{"formula": "7 at.% F-doped silica glass (SiOF) modeled as Si₃₆F₈O₆₈", "case": "one Ne atom, at rest in the lowest-energy site of one cell, centered 3.19 Å from the nearest atom of the pristine glass, shortest contact Ne–O 3.19 Å", "xc": "r2SCAN+rVV10", "remark": "the glass is a bond-switching model", "Ne Bader charge [e]": -0.01, "maximum displacement d_max of any glass atom [Å]": 0.01, "energy cost of deforming the glass [eV]": 0.00}
{"formula": "reaction Ir(chd)* + O* → Ir* + cyclo[CH(O)CHCH2CH2CHCH]* on Ir(211)", "case": "chd: 1,3-cyclohexadiene", "xc": "RPBE//rev-vdW-DF2", "remark": "this method puts whole depositions too far uphill", "energy of reaction with all species adsorbed separately [eV]": 1.42}
{"formula": "Br in place of one W atom 3.1 Å below the Si-terminated tetragonal WSi2(112) surface", "case": "Br relaxes off the site", "xc": "BEEF-vdW on rescaled rev-vdW-DF2 geometries", "remark": "the same calculation in rev-vdW-DF2 missed its lab check on pure metals; metastable, as a structure with a displaced host atom lies over 1 eV lower", "E_sub (Br from HBr(g) − ½H₂(g), W to W(s)) [eV]": 6.01}
{"formula": "thermal atomic layer deposition of TaSi₂ on the silicon-terminated (101̄2) surface of TaSi₂ from Ta(N(CH₃)₂)5 followed by Si₂H₆", "case": "doses: 10 Pa for 2 s then 100 Pa for 10 s, with 5 s purges", "xc": "a mean-field microkinetic model on RPBE//rev-vdW-DF2 (worse than guessing on published processes)", "remark": "this model missed its lab check; the model has no sink for the precursor's carbon, so any that stays limits growth; saturation is unsure, as dense layers rebuild the surface; no growth of TaSi2; that may be false, as this functional puts deposition too far uphill", "net number of Si atoms deposited per unit area per cycle at 400 °C [atoms/nm²]": 0.00, "net number of Ta atoms deposited per unit area per cycle at 400 °C [atoms/nm²]": 0.00}
{"formula": "gas-phase reaction Ge(OiPr)4 → Ge(OH)(OiPr)3 + propene", "xc": "PBE0-D3(BJ)", "size of the imaginary frequency along the reaction coordinate at the transition state [cm-1]": 1604, "TS C-H bond distance (cleaving bond) [Å]": 1.284, "TS O-C bond distance (cleaving bond) [Å]": 2.099, "length of the incipient O-H bond at the first-order saddle point [Å]": 1.390}
{"formula": "clean (101̄0) surface of AlN", "case": "C atom (in C6H18HfN3; bonded to 3 H and N; C-N 1.48 Å; one of 5 alike) of the adsorbed product of the step Hf(NMe2)4 → Hf(NMe2)3* + NMe2*, 1.08 nm⁻² coverage", "xc": "r2SCAN on r2SCAN+rVV10 geometries", "remark": "the product may have lower forms", "atoms-in-molecules (AIM) charge on C in the ground state [e]": 0.27, "final-state partial charge on C from Bader analysis, including the charge of the core hole [e]": -0.81, "screening electrons gained by the adsorbate with the core hole (Bader count, which overstates charge transfer)": 0.17, "range of initial-state C 1s core-level shifts among like atoms (max − min) [eV]": 0.19}
{"formula": "clean monoclinic HfO₂(1̄11) surface", "case": "one impact of a neutral 15 eV Ar atom, target at 0 K, bombarded at normal incidence, line of incidence 0.80 Å from O (1.2 Å below the surface) and 1.59 Å from Hf (1.2 Å below), depth zero at the highest host atom, negative on the vacuum side", "xc": "r2SCAN molecular dynamics", "remark": "the total energy wasn't well conserved; one trajectory, not a mean", "ΔE_pot(t = 53.2 fs) [eV]": 7.84, "ΔE_pot(t = 75.5 fs) [eV]": 9.26, "ΔE_pot(t = 114.5 fs) [eV]": 7.63, "ΔE_pot(t = 132.5 fs) [eV]": 7.41, "ΔE_pot(t = 150.5 fs) [eV]": 4.98, "ΔE_pot(t = 186 fs) [eV]": 5.77}
{"formula": "low-density a-InGaZnO₄ (ρ = 4.75 g/cm³)", "case": "Ga atom (neighbours O at 1.82, 1.83, 1.84 and 1.88 Å; nearest metal Ga at 2.88 Å), defect-free, melt-quenched sample 1", "xc": "LAK ΔSCF on r2SCAN geometries", "remark": "not checked against measurements; a learned potential made the glass", "Ga 2p BE shift vs. mean Ga BE of the defect-free film [eV]": -0.31}